Computed values

r²SCAN gives CrS4TiV (Cm) an elastic tensor component C11 of 133 GPa, an elastic tensor component C12 of 38.7 GPa, an elastic tensor component C13 of 41.3 GPa, an elastic tensor component C22 of 156 GPa, an elastic tensor component C23 of 44.5 GPa and an elastic tensor component C33 of 161 GPa.
r2SCAN+rVV10 predicts that NbBrCl3 (C2/m) has an elastic tensor component C46 of 0.8 GPa.
r²SCAN predicts that As4Mn3Rh (P2/m) has an elastic tensor component C44 of 31.5 GPa, an elastic tensor component C55 of 61.2 GPa, an elastic tensor component C66 of 58.6 GPa, an elastic tensor component C15 of -1.0 GPa, an elastic tensor component C25 of 3.4 GPa and an elastic tensor component C35 of -7.3 GPa.
r²SCAN predicts that Ag2O4SiZn (Pc) has an elastic tensor component C46 of -1.4 GPa.